DFT results

We ran WC on the (110) surface of InGaSb2 (I-42d) (11.2 Å film) and found that its electron affinity is 3.88 eV.

When a zinc atom occupying a lithium lattice site (ZnLi) in Cu2LiKBr4 (I222, no. 23) (1-in-4 replacement) is calculated with r2SCAN meta-GGA, the ΔE_sub is 3.78 eV.

When a germanium atom occupying a gallium lattice site (GeGa) (site 4 of 4) in Ga2S3 (Cm, no. 8) (1-in-12 replacement) is calculated with r2SCAN meta-GGA, the total magnetization of the cell is 1 μ_B and the largest atomic spin magnetic moment is 0.188 μ_B.

When a nickel atom occupying a gold lattice site (NiAu) (4-fold site) in Au3BaGe (C2/m, no. 12) (1-in-18 replacement) is calculated with r2SCAN meta-GGA, the a is 9.118 Å, the unit cell dimension b is 9.186 Å, the lattice parameter c is 5.538 Å, the avg. dopant–NN distance (4 neighbors) is 2.579 Å and the relative variation of the volume per atom is -1.332 %.

We ran N12-SX on Cd4SeSTe2 (I-4, no. 82) and found that its orientationally averaged effective hole mass (harmonic average) is 0.296 m₀.

We ran BEEF-vdW on RhCoNb6 (Pm-3, no. 200) and found that its volume is 16.9 A^3/atom.

When Cu3Pt12W (P4/mmm, no. 123) is calculated with HSE06 hybrid DFT, the single-crystal elastic constant C33 is 328.5 GPa, the single-crystal elastic constant C44 is 99.45 GPa and the VRH Poisson's ratio is 0.355.

When a thin film exposing the (11-20) face of Al2SrH2 (t ≈ 14 Å, outermost H atoms replaced with Cl) is calculated with HSE06 hybrid DFT, the computed bandgap energy is 0.00 eV.

We ran DFT-LDA on C54 Al2Ru (remark: doubtful: it includes the strain energy of another functional's geometry) and found that its E_form is -0.69 eV atom⁻¹.

When an In2ZnSc(001) slab (Cmcm, no. 63) (9.9 Å thick) is calculated with r2SCAN meta-GGA, the electron work function is 3.99 eV.

We ran HSE06 hybrid DFT on a neutral arsenic self-interstitial (As_i) in In7PAs4Sb2 (P1, no. 1) (28-site supercell) and found that its computed width of the largest electronic gap close to E_F is 0.264 eV and its computed energy gap between occupied and unoccupied states is 0.000 eV.

When an OsTaSb(110) slab (F-43m, no. 216) (8.7 Å thick) is calculated with HSEsol, the computed lowest direct bandgap is 0.578 eV.

We ran SOGGA on a Zn5Au2Ir(100) slab (I4/mmm, no. 139) (4.0 Å thick) and found that its mean density of states in a window of roughly ±0.2 eV centred on E_F is 0.331 states/eV per atom.

We ran r2SCAN+D3(BJ)-ATM+SOC on Ru4Ir (R-3m) and found that its mean density of states in a window of roughly ±0.4 eV centred on E_F is 0.956 states/eV per atom.

When P substituting for Ge (site 2 of 8) in Ge2Si (P1) (1 in 16) is calculated with PET-OMAD-S (machine-learned potential), the ΔE_sub is 0.25 eV.

When a neutral vacancy on the oxygen sublattice (VO) (2-fold site) in Cr2SrK2O8 (R-3m, no. 166) (52-site supercell) is calculated with DFT (PBEsol) (remark: doubtful: differences from other cells or methods may come from unequal k-meshes, smearings or other settings), the largest atomic spin magnetic moment is 1.173 μ_B.